formula & case & theory & remark & result \\
\hline
Mo on Hf's site in a stack of monoclinic HfO2(010) between Mo(110) electrodes & N = 9.4×10¹³ cm⁻², 2.2 Å from the electrode's outermost plane at interface 1, site with 1 Mo and 5 O bonds & DFT (r2SCAN) & one site in one model; includes a wider rearrangement of the stack; not checked against measurements & formation energy at the electrode's Fermi level (against bcc Mo and hcp Hf) 3.77 eV \\
La_Hf in an amorphous-HfO2 stack with TiN(001) electrodes on both sides & 8.5 angstrom from the electrode's outer atomic plane at interface no. 2, inside non-crystalline HfO2, bonding partners 6 O, 8.6×10¹³ per square centimetre & LAK & one site in one model; not checked against measurements & formation energy E_form at the metal electrode's Fermi level (chemical potentials from dhcp La and hcp Hf) -0.52 eV \\
an O vacancy in a stack of monoclinic HfO2(010) between W(110) electrodes & 7.0 Å from the electrode's outer plane at interface 2, in the monoclinic HfO2, at a site bonded to 3 Hf, 9.4×10¹³ per cm² & hybrid DFT (HSE06) & one site in one model; includes a wider rearrangement of the stack; not checked against measurements & ΔEf at the gate-electrode Fermi level, O2 molecules as reference 6.53 eV; oxygen scavenging energy of this site, with the O ending as an interstitial in the electrode interior (negative = favorable) 7.19 eV; O transfer energy from this site to the nearer interface (negative = favourable) 2.44 eV \\
an O vacancy in a stack of amorphous ZrO2 between TiN(001) electrodes with 5.2 more O per nm² & 5.9 Å from the electrode's outer plane at interface 2, in the amorphous ZrO2, at a site bonded to 4 Zr, 8.6×10¹³ per cm² & hybrid DFT (HSE06) & one site in one model; includes a wider rearrangement of the stack; a lone defect's would differ; not checked against measurements & ΔEf at the gate-electrode Fermi level, O2 molecules as reference 3.23 eV; energy to scavenge this O into the electrode by exchange with an inner N, which moves towards or into the interface (ΔE < 0 favourable) 3.06 eV; gettering energy of this site's O at pre-existing N vacancies in the electrode (negative = favorable) -1.11 eV; O transfer energy from this site to the nearer interface (negative = favourable) 2.00 eV \\
O_C in an amorphous-HfO2 stack with Ti3AlC(001) electrodes on both sides & electrode side of interface 1, 2.0 Å from the interface, 6 Ti neighbours, 7.2×10¹³ /cm² & hybrid DFT (HSE06) & one site in one model; run without spin; not checked against measurements & formation energy at the electrode's Fermi level (against O2 molecules and graphite) -2.86 eV \\
N on O's site in a stack of amorphous Al2O3 between Mo(110) electrodes & N = 8.9×10¹³ cm⁻², 1.1 Å from the electrode's outermost plane at interface 1, site with 1 Al and 3 Mo bonds & DFT (r2SCAN) & one site in one model; not checked against measurements & E_f(EF,electrode) relative to molecular N2 and molecular O2 2.52 eV \\
Cl-for-O substitution in the W(110)/a-Al2O3/W(110) stack (excess O: 6.2 nm⁻²) & N = 8.8×10¹³ cm⁻², 1.8 Å from the electrode's outermost plane at interface 1, site with 1 Al and 3 W bonds & hybrid DFT (HSE06) & one site in one model; the defect moves or rebonds away from this site; includes a wider rearrangement of the stack; not checked against measurements & E_f(EF,electrode) relative to molecular Cl2 and molecular O2 3.30 eV \\
interstitial O in a heterostructure of monoclinic HfO2(001) between TaC(001) electrodes & at a depth of 3.9 Å into the electrode from interface 2, 7.5×10¹³ cm⁻² & DFT (r2SCAN) & one site in one model; not checked against measurements & ΔEf at the gate-electrode Fermi level, O2 molecules as reference 1.22 eV \\
interstitial O in a stack of amorphous HfO2 and amorphous SiO2 between TiN(001) electrodes with 1.7 more O per nm² & 3.2 Å inside the electrode from interface 1 (with the amorphous HfO2), 8.6×10¹³ per cm² & DFT (PBEsol) & one site in one model; not checked against measurements & ΔEf at the gate-electrode Fermi level, O2 molecules as reference 1.55 eV \\
O on N's site in a stack of amorphous Al2O3 between TiN(001) electrodes with 5.2 more O per nm² & electrode side of interface 1, 4.3 Å from the interface, 6 Ti neighbours, 8.6×10¹³ /cm² & DFT (PBEsol) & one site in one model; not checked against measurements & E_f(EF,electrode) relative to molecular O2 and molecular N2 -1.50 eV \\
O vacancy in a TaN(001)/amorphous HfO2/TaN(001) stack & 7.7 angstrom from the electrode's outer atomic plane at interface no. 1, inside non-crystalline HfO2, bonding partners 4 Hf, 8.0×10¹³ per square centimetre & DFT (r2SCAN) & one site in one model; only metastable here; not checked against measurements & ΔEf at the gate-electrode Fermi level, O2 molecules as reference 6.57 eV; oxygen scavenging energy of this site, with the O ending as an interstitial in the electrode interior (negative = favorable) 5.54 eV; gettering energy of this site's O at pre-existing N vacancies in the electrode (negative = favorable) 4.65 eV; O transfer energy from this site to the nearer interface (negative = favourable) 1.27 eV \\
substitutional Ta_Si in the a-SiO2-based stack between TaN(001) electrodes, O excess 4.0 nm⁻² & 2.2 Å off the electrode's outermost plane at interface 1, site: 4 O, 8.0×10¹³ per cm² & DFT (r2SCAN) & one site in one model; the defect moves or rebonds away from this site; includes another atom's leaving its site; not checked against measurements & formation energy at the electrode's Fermi level (against bcc Ta and Si) -0.19 eV \\
H substituting for O in a stack of orthorhombic Hf0.5Zr0.5O2 sandwiched between TiN(111) electrodes & N = 6.3×10¹³ cm⁻², 0.9 Å from the electrode's outermost plane at interface 1, site with 3 Ti and 1 Zr bonds & hybrid DFT (HSE06) & one site in one model; includes a false magnetism of the electrode; far spins add noise; not checked against measurements & E_f(EF,electrode) relative to molecular H2 and molecular O2 4.76 eV \\
H interstitial in an Ru(0001)-electroded amorphous HfO2 stack & 1.1 Å from the outermost atomic plane of the electrode at interface 1, 10.5×10¹³ cm⁻² & hybrid DFT (HSE06) & one site in one model; run without spin; not checked against measurements & ΔEf at the gate-electrode Fermi level, H2 molecules as reference -0.54 eV \\
F_i in the Mo(110)/a-SiO2/Mo(110) stack with 1.8 excess O per nm² & at a depth of 2.8 Å into the electrode from interface 1, 8.9×10¹³ cm⁻² & hybrid DFT (HSE06) & one site in one model; includes a wider rearrangement of the stack; not checked against measurements & ΔEf at the gate-electrode Fermi level, F2 molecules as reference 1.35 eV \\
extra N atom at an interstitial site in a stack of monoclinic HfO2(010) between Pt(111) electrodes & 1.2 Å from the outermost atomic plane of the electrode at interface 1, 9.4×10¹³ cm⁻² & LAK & one site in one model; run without spin; not checked against measurements & ΔEf at the gate-electrode Fermi level, N2 molecules as reference 0.58 eV \\